With Meep, on r2SCAN, we obtain for Hf2TiPt3Zn3 intermetallic in P63/mmc (gap: HSE06) a mask's best-focus shift between two pitches of 6.1 nm and a dense-line contrast of the mask of 95.6 %. Calculations on Hf5PtBi2 intermetallic in I4/mcm (gap: HSE06) with Meep, on r2SCAN yield a mask's best-focus shift between two pitches of 6.4 nm and a dense-line contrast of the mask of 94.2 %. With an index that was given by hand, we obtain for CuAu-I-type IrMn (gap: HSE06) (remark: with an index that was given by hand) a mask's best-focus shift between two pitches of 6.9 nm, an absorber thickness for OD = 3 at λ = 193 nm of 40 nm, a dense-line contrast of the mask of 93.1 %, a film RI at 193 nm of 1.92 and an optical constant k of the film at 193 nm of 2.62. With Meep, on r2SCAN with the gap of HSE06, we obtain for MnCoSi4 in Cmce (gap: HSE06) a mask's best-focus shift between two pitches of 5.4 nm and a dense-line contrast of the mask of 94.7 %. Calculations on Co4Mn19S14 in P-4m2 (gap: HSE06) with Meep, on r2SCAN yield a mask's best-focus shift between two pitches of 7.0 nm and a dense-line contrast of the mask of 99.8 %. Calculations on bismuth tin sulfide (Bi2SnS4) in Pnma (gap: HSE06) with Meep, on r2SCAN with the gap of HSE06 yield a mask's best-focus shift between two pitches of 12.1 nm and a dense-line contrast of the mask of 92.7 %. With Meep, on r2SCAN, we obtain for lead copper indium oxide (Pb2Cu3InO7) in Pmmm (gap: HSE06) a mask's best-focus shift between two pitches of 6.1 nm and a dense-line contrast of the mask of 98.6 %.